Calculated properties

SnSi3CGe3 [Pmm2] | PBEsol | incompressibility: 81 GPa
Cu3HgAg3Pt [Pmmm] | PBEsol | incompressibility: 144 GPa
Sc5SbAs3S [Imm2] | MACE-MPA-0 (machine-learned potential) | incompressibility: 78 GPa
Ni4Sc5Mg [P4/mmm] | MACE-MPA-0 (machine-learned potential) | incompressibility: 80 GPa
Cu2V6Ti3Ta [R3m] | PET-OMAD-S (machine-learned potential) | incompressibility: 154 GPa
HfTi5Rh8In2 [P2/m] | PET-OMAD-S (machine-learned potential) | incompressibility: 184 GPa
Fe4Te3SeS4 [Cm] | PET-OMat-S (machine-learned potential) | incompressibility: 102 GPa
Cd4BeSeS4 [P1] | PET-OMAD-S+D3(BJ) (machine-learned potential) | incompressibility: 68 GPa
NaScBi2O6 [R3] | PBEsol | incompressibility: 103 GPa
Al7Ni4Pt3 [P4/mmm] | PBEsol | incompressibility: 184 GPa
Pd3Ni2Co5Fe2 [C2/m] | EAM (force field) | incompressibility: 162 GPa
Al6Ga2Co [P-62m] | PET-OMat-S (machine-learned potential) | incompressibility: 82 GPa